SiO2(101) (α-cristobalite, 4.9 single silanols/nm²), band of the bend of OH bonded to Al (the higher in wavenumber of 2 such; one mode per cell) at the reacting site before the step Al-O-H* + Hf(NMe2)4 → Al-O-Hf(NMe2)3* + HNMe2 (earlier: AlMe3 monomer binds at O-H and loses Me as CH4, then H2O replaces the grafted group's Me with OH, releasing CH4 (twice)), cell area 1.6 nm²
functional: r2SCAN+rVV10
remark: such values missed their lab check in r2SCAN+rVV10; less sure, as it couples to atoms that were held
harmonic frequency ω: 703 cm^-1